Within DFT-PBE, In5Al2PAs6 [Imm2] ((001) in-plane biaxial strain of -1%) is found to have a hole mass (harmonic mean over directions) of 0.072 m_e.